Simulation summary

PBEsol predicts that the band of the rock of CH3 bonded to Si (mixed with the antisymmetric Si-C stretch of CH3 bonded to Si; the 3rd highest in wavenumber of 3 such; one mode per cell) at the reacting site after the step O-H* + SiMe3(OMe) → O-SiMe2(OMe)* + CH4 on α-cristobalite SiO2(101) with 4.9 single silanols per nm² (1.6 nm² cell) (remark: not checked against measurements; the product may have lower forms; less sure, as it couples to atoms that were held) has an out-of-plane IR intensity per cell of 3.1 km/mol.